First-principles data

LiCu2SnS4 [I-42m] by DFT (r2SCAN) => enthalpy of formation -0.62 eV/atom
BaMnF4 [Cmc21], transition: Néel by r²SCAN fit to orders, Monte Carlo => Néel temperature TN from a fit to the energies of magnetic orderings 38 K; vs observed: Néel temperature 26 K (single crystal, weak ferromagnetism from spin canting)
Hg2CaCl6 [Pnnm] by r²SCAN+rVV10 => volumetric mass density 4.63 g cm⁻³, cohesive energy 2.74 eV/atom
MnCs2PF [P4/nmm] by DFT (r2SCAN) => net magnetization 0.00 Bohr magnetons per atom
SnRh2Li6 [P6/mmm] by DFT (r2SCAN) => net magnetization 0.00 Bohr magnetons per atom
Ta2B9 [P-62m] by DFT (r2SCAN) => enthalpy of formation 0.20 eV/atom
CoMnB [Cmcm] by DFT (r2SCAN) => volumetric mass density 7.28 g cm⁻³, formation energy ΔEcp relative to the most competing phases 68 meV atom⁻¹, cohesive energy 5.02 eV/atom, DOS at the Fermi level 0.40 per eV per atom
Cr3LiO8 [Pnnm] by r²SCAN+U => theoretical Eg^dir 1.96 eV
SnRh3 [I4/mmm], no spin by DFT (r2SCAN) => enthalpy of formation -0.26 eV/atom
CaGeN2 [I-42d] by DD-r²SCANH with spin-orbit coupling => theoretical energy gap 4.67 eV
Bi2Ba2O7 [Imma] by DFT (r2SCAN) => electronic contribution to the dielectric constant from r2SCAN 5.23
Ba2Fe2O5 [P21/m] by r²SCAN+U => mean atomic volume 18.2 Å^3/atom